rev-vdW-DF2 predicts that the reaction Mo((CH3)3CN)2(N(CH3)2)2* → Mo((CH3)3CN)2(CH3NCH2)(N(CH3)2)* + H* on Mo(110) precovered with 9.1 NH per nm² (supercell area of 1.75 nm²) (remark: this method missed its lab check on clean surfaces' barriers; it may split as it lands; the layer rearranges into a higher form than its reference, and a lower one may exist) has a forward barrier Ea,fwd, referenced to the adsorbed reactant of 0.81 eV. ωB97M-V//ωB97X-D3(BJ) predicts that the gas-phase dissociative electron attachment e⁻ + AlH2Cl → AlHCl⁻ + H (remark: not checked against measurements) has an Eth (thermochemical, 0 K) of 1.96 eV. LAK on r2SCAN geometries gives an O atom (bonded to 2 Ga and 1 Zn; 2.71 Å from the defect) at interstitial H (charge -1; as H on metal; nearest metals Ga at 1.5 Å, Ga at 1.8 Å, Ga at 3.0 Å, Ga at 3.1 Å and Ga at 3.2 Å) in amorphous Ga-Zn oxide (Ga:Zn = 5:1) (remark: such values missed their lab check; a learned potential made the glass; usually not the lowest form at this charge) a ¹⁷O quadrupolar coupling constant C_Q of 4.63 MHz. DD-PBE0 on HSE06 geometries predicts that O on N's site in Si2N2O [Cmc21] (charge 0, spin 1/2, about C1 symmetry, nucleus: O with 2 Si at 1.62 Å, 3.78 Å from the atom with the most spin) (remark: this charge is never the stable one) has a ¹⁷O isotropic hyperfine coupling constant of -2.44 MHz, a uniaxial hyperfine constant b of the oxygen-17 nucleus (A∥ = a + 2b) of -0.19 MHz, a ¹⁷O NQCC of -5.29 MHz and a spin density integrated over the atom's Voronoi cell of 0.001 electrons. TASK predicts that an O vacancy with 2 N in place of 2 O beside it near the interface of amorphous Al2O3 on amorphous InGaZnO4 (0.6 Å into the amorphous Al2O3 from interface 1) (remark: one site in one model; one charge is only metastable; includes a wider rearrangement of the stack; the same calculation in HSE06 missed its lab check) has an E(+3/+2) − EV, with EV of amorphous InGaZnO4 of 0.19 eV. rev-vdW-DF2 with HSE06 band edges predicts that Ag on Ga's site in zinc-blende GaAs [F-43m] (with the pure elements as reservoirs) (remark: not checked against measurements) has a formation energy (EF = Eg/2) of 2.18 eV and an energetically most favorable charge state, Fermi level halfway between VBM and CBM of -2 e. rev-vdW-DF2 predicts that adsorbed BH2 on Cu(111) has a shortest B–Cu bond length between adsorbate and surface of 2.03 angstrom, a shortest H–Cu bond length between adsorbate and surface of 1.74 angstrom and a longest boron-hydrogen bond length in the adsorbate of 1.27 angstrom. r2SCAN+rVV10 gives the ligand transfer F* + SOCl2 → Cl* + SOFCl, which hands Cl to a top In atom (originally bonded to 3 O and 3 F) on fluorinated bixbyite In2O3(111), F areal density 3.4 × 10¹⁴ cm⁻² (1.78 nm² supercell) (remark: this method missed its lab check on barriers; a higher saddle may lie on the way; the barrier may be largely the molecule's release from another site) an intrinsic activation energy (relative to the adsorbed reactant) of 1.35 eV, an energy of the TS referenced to the separated reactants of 0.36 eV and an Ea,rev (from the adsorbed products) of 0.15 eV. optB86b-vdW gives AbA/BaB/AcA/CaC-stacked 4-layer WSe2 (sites labeled bottom to top, uppercase for anions and lowercase for cations) (remark: not checked against measurements) an in-plane lattice constant held at the single-layer value of 3.297 angstrom, a per-interface interlayer cohesive energy of 25.20 meV/Å², a potential step (top vacuum minus bottom vacuum) of -50.6 mV and a vertical electric polarisation P_2D (upwards taken as positive) of -0.448 pC/m. scalar-relativistic LDA gives an isolated pair of neutral Fe and Sr atoms (lowest electronic state found, spin-unrestricted) (remark: unlike r2SCAN's) a net number of unpaired spins at a separation of 0.45 Å of 2, a net number of unpaired spins at a separation of 0.5 Å of 0.00 and a net number of unpaired spins at a separation of 1.5 Å of 0.00. ωB97M-V//ωB97X-D3(BJ) predicts that gaseous SnH2Br2 (name: dibromodihydridotin) has a change in cation energy upon geometry optimization from the neutral structure of -0.79 eV and an E(anion//anion) − E(anion//neutral) of -1.51 eV. transition-state theory on optB88-vdW//r2SCAN+rVV10 gives MoO2Cl2 adsorbed on a full inhibitor layer of trimethoxy(propyl)silane (bound by Si(nPr)(OMe)3 → SiC6H15O3* + ½ H2; 1.9 per nm²) on pristine Ru(0001) (surface cell area 1.57 nm²) (remark: not checked against measurements; it binds more strongly between the inhibitors; the adsorbed precursor is ionized, so this holds only at about one per cell; with estimated vibrations) an Arrhenius activation energy for molecular desorption (400 °C) of 0.87 eV, a log10 of the molecular desorption rate constant in s⁻¹ at 250 °C of 8.0, a log10 of the molecular desorption rate constant in s⁻¹ at 400 °C of 9.9 and a log10 of the molecular desorption rate constant in s⁻¹ at 550 °C of 11.1. optB88-vdW//r2SCAN+rVV10 gives the reaction Hf(OiPr)4 → Hf(OiPr)3* + OiPr* (Hf(OiPr)4 = tetraisopropoxohafnium) on amorphous Ta2O5 with 4.7×10¹⁴ OH/cm² (surface cell area 1.27 nm²) (remark: r2SCAN+rVV10 missed its lab check on barriers; crowded by its periodic images; one patch of a glass that a learned potential made; the adsorbed molecule has a nearly broken bond; the saddle may be that of another motion; the slab has a lower form) an Ea from the adsorbed state of 0.87 eV. r2SCAN + spin-orbit coupling + Boltzmann transport with a constant relaxation time gives β-NbPd3 [Pmmn] (at the r2SCAN equilibrium geometry, lattice constants ordered c < a < b) (remark: the same calculation in r2SCAN missed its lab check on Hall coefficients for a constant mean free path; a component's sign depends on the scattering that is assumed; so anisotropic that a polycrystal's value can lie far from the mean) an ordinary Hall coefficient R0 at 295 K in a weak field parallel to a (negative for electron-like carriers) of 9.64 ×10⁻¹⁰ m³/C, an ordinary Hall coefficient R0 at 295 K in a weak field parallel to b (negative for electron-like carriers) of 2.64 ×10⁻¹⁰ m³/C, an initial slope dρ_H/dB of the ordinary Hall resistivity at 295 K for B ∥ c (negative if electron-like) of 6.61 ×10⁻¹⁰ m³/C and an orientation-averaged normal Hall coefficient at 295 K (low field, negative for n-type conduction) of 6.30 ×10⁻¹⁰ m³/C. LDA on r2SCAN+rVV10 geometries gives Sc in place of Al paired with O in place of N at the 180° domain wall on (11-20) in wurtzite AlN (the armchair inversion boundary, charge +1, defect at (0.333, 0.667, 0) and (0.333, 0.667, -0.5) of the non-polar parent's cell, one defect per 107 Å² of wall, wall moving held flat) (remark: not checked against measurements; uncorrected for its images' field, which can attract the wall) a ΔE‡ of the domain-wall step through the defect, easier direction of 1.579 eV, an energy barrier for the domain wall to step through the defect in the harder direction of 1.731 eV, an Ea for domain-wall motion past the defect (overall, easy direction) of 2.074 eV and an overall barrier to wall passage through the defect, higher-barrier direction of 2.320 eV. HISS predicts that nitrogen vacancy near the interface of silicon (001) with Si3N4 (at a depth of 2.4 Å in amorphous Si3N4 from interface 1, 3-fold coordinated by Si) (remark: one site in one model; one charge is only metastable; includes a wider rearrangement of the stack; not converged with the cell's size; the same calculation in HSE06 missed its lab check) has a defect level (+1/0) above EV of silicon of 1.77 eV. PBEsol ΔSCF on r2SCAN+rVV10 geometries predicts that a surface Ir atom (bonded to H and 9 Ir, and to Si of the adsorbate; 0.2 Å above the adsorbate-free surface's top heavy atom) beside reacted SiH2I2 (split into SiH (on Ir), H (on Ir) and 2 × I (on Ir)) on bare Ir(111) surface (surface concentration Γ = 0.98 nm⁻²) (remark: its lab check passed, but had no case like this; other products may be lower) has an Ir 4f7/2 core-level binding energy relative to EF (calibrated against one experimental peak) of 60.72 eV and an iridium 4f7/2 core-electron binding energy shift (ΔCEBE) from the same level in the substrate of -0.08 eV. r2SCAN+rVV10 gives a lone Na atom on unsupported monolayer 1H-MoS2 with one S vacancy on the upper face, under 2% in-plane biaxial tension (remark: not checked against measurements) a penetration barrier from above, relative to the landing site of 6.28 eV and a crossing barrier from the lower face to the upper face, with the landed adatom as initial state of 6.08 eV. r2SCAN-D4//ωB97X-D3(BJ) gives the gas-phase dissociative electron attachment e⁻ + SiCl2(NHMe2) → SiCl(NHMe2)⁻ (as loosely held pieces) + Cl (remark: not checked against measurements) an Eth (thermochemical, 0 K) of 3.91 eV. HSE06 on r2SCAN+rVV10 geometries predicts that Ca-doped polar orthorhombic HfO2 (Pca2₁) with Ca on 3.12% of cation sites and charge-compensating vacancies on 1.56% of O sites (biaxially strained (+1%) (001) film, single Hf31CaO63 SQS, coherent polarization reversal through the tetragonal structure) (remark: the tetragonal structure is no minimum here, so the path may pass by others) has a calculated energy band gap (at the transition state) of 5.7 eV. ωB97X-D3(BJ) gives gaseous RhCp(C2H4)(CO)⁺ (doublet, cation of: carbonyl(cyclopentadienyl)(ethylene)rhodium) a shortest center-to-ligand Rh-C distance of 1.940 angstrom, a longest Rh(center)–C(ligand) distance of 2.272 angstrom, a C-Rh-C2H4 angle of 96 degrees, an angle between the Rh–C bond and the Rh–Cp centroid vector of 129 ° and a C2H4-Rh-Cp angle of 130 degrees. r2SCAN+rVV10 gives the reaction PhCOOH → C7H5O2* + H* (by O-H scission, opening one of the surface's Si-O bonds; PhCOOH = benzoic acid) on amorphous SiO2 with 4.1×10¹⁴ OH/cm² (surface cell area 1.45 nm²) (remark: not checked against measurements; one patch of a glass that a learned potential made; the slab has a lower form) a ΔE, separated reactants → adsorbed products of -0.59 eV. LAK on r2SCAN geometries gives a Ga atom (bonded to 4 O; 3.35 Å from the defect) at an O vacancy (charge +2; the missing O was bonded to 2 In, 1 Ga and 1 Zn; nearest metals In at 2.3 Å, Zn at 2.5 Å, In at 3.0 Å, Ga at 3.3 Å and Ga at 3.4 Å) in a-InGaZnO4 model prepared by cooling at 270 K/ps (remark: such values missed their lab check; a learned potential made the glass; includes a lasting rearrangement of the glass) a ⁷¹Ga quadrupolar coupling constant C_Q of 26.6 MHz. rev-vdW-DF2 gives CH3CH2CH adsorbed on Al-terminated RuAl(100) (remark: this method missed its lab check) a formation energy w.r.t. CH4(g) + H2(g) of 2.30 eV. DFT-HSE06 gives an O atom (bonded to 2 Si at 1.61 Å with an angle of 132°; 2.6 Å into the amorphous SiO2 from the Si/SiO2 interface at the channel's lower face) in a stack of HfO2/SiO2 on Si(110) (remark: one small model of the interface) a ground-state IAO charge of O of -0.92 e. ωB97M-V/SMD//B3LYP-D4 gives the splitting of the silicon model compound Si(SiH3)2F-SiH3 at the Si-Si bond by HF in water (explicit solvation by 3 further H2O, 1 mol dm⁻³ etchant, by an associative mechanism) (remark: this method missed its lab check; the vibrations don't confirm a saddle) an effective activation Gibbs energy at 25 °C (maximum rise above the lowest preceding minimum, reactants included) of 89.9 kJ mol⁻¹, a log10 k (Eyring, per bond, k in s⁻¹, 25 °C, 1 M etchant) of -3.0 and a log k2 (Eyring, per bond, k2 in M⁻¹ s⁻¹, 25 °C, infinite dilution) of -3.0. PBE0-D3(BJ)//ωB97X-D3(BJ) predicts that ion-pair production in the gas phase (e + TiCl(NH2)2 → TiCl(NH2)⁺ + NH2⁻ + e) (remark: not checked against measurements) has an Eth (thermochemical, 0 K) of 10.55 eV. LAK on r2SCAN geometries gives an O atom (bonded to 2 Ga and 1 Zn; 3.49 Å from the defect) at an O vacancy (charge +2; the missing O was bonded to 2 In and 2 Ga; nearest metals In at 2.2 Å, In at 2.5 Å, Ga at 2.5 Å, Ga at 2.6 Å and In at 3.0 Å) in non-crystalline In–Ga–Zn oxide with [In]:[Ga]:[Zn] = 2:1:1 (remark: such values missed their lab check; a learned potential made the glass; includes a lasting rearrangement of the glass) a ¹⁷O quadrupolar coupling constant C_Q of 3.69 MHz. DFT-r2SCAN predicts that oxygen-site nitrogen next to an oxygen vacancy in monoclinic hafnium oxide (O site (4 × Hf, 2.14–2.25 Å), q = -1) has an average partial charge from Bader analysis of 2 hafnium atoms 1.7 Å away from the defect center of 2.38 e, an average partial charge from Bader analysis of 2 oxygen atoms 2.8 Å away from the defect center of -1.31 e, a q_Bader(O) for one atom 2.9 Å from the defect center of -1.37 e, a Bader charge of one Hf atom 2.9 Å from the defect center (lower value of the 2 types at that distance) of 2.01 e, a Bader charge of one Hf atom 2.9 Å from the defect center (higher value of the 2 types at that distance) of 2.60 e and an average partial charge from Bader analysis of 2 oxygen atoms 3.0 Å away from the defect center of -1.36 e. PBEsol (partly with r2SCAN force constants) + T-matrix and Boltzmann transport predicts that silicon-site calcium in zinc-blende Ge0.5Si0.5 (ordered approximant, 1e20 defects/cc, charge state 0, Ca in its relaxed off-site position) (remark: the same calculation in r2SCAN missed its lab check; rough, as its electronic state depends on the k-points; the real, disordered material conducts heat much less well; rough, as an atom is too loosely held to be harmonic; rough, as it relaxed to another structure than r2SCAN's; that move may be an artifact of one k-point; rough, as its distortion may be an artifact of one k-point; sensitive to a small gap between the defect's levels) has a lattice thermal conductivity at 300 K with defect scattering from the mass difference only of 105 W/m·K and a lattice thermal conductivity at 300 K with defect scattering from force-constant changes only of 19.9 W/m·K. ωB97M-V//ωB97X-D3(BJ) predicts that gaseous WO(NMe2) (name: (dimethylamido)oxotungsten) (remark: not checked against measurements; a ground state's spin is unsure) has an adiabatic EA of 1.25 eV and an anion VDE of 1.33 eV. DFT-HSE06 predicts that interstitial O in amorphous In-Ga-Zn oxide (In:Ga:Zn = 5:1:3) (at a site where it rests at charge 0 as a peroxide ion, with O bonded to Ga at 1.87 Å, In at 2.20 Å, and O bonded to Zn at 1.98 Å, Zn at 2.07 Å, Fermi level at the conduction band minimum, against ½O2) (remark: a learned potential made the glass; not checked against measurements, and a related check on crystals missed; a single hole may be bound too weakly; one site in one model) has an E^f (q = -1) of 0.89 eV.